DFT results

Compound  Symmetry  Theory  Formation energy from the elements [eV atom⁻¹]  expt.
cubic CaHg3  Pm-3m  r2SCAN  -0.41  CaHg3 (P63/mmc): formation enthalpy -180 kJ/mol (298 K, Knudsen effusion mass spectrometry)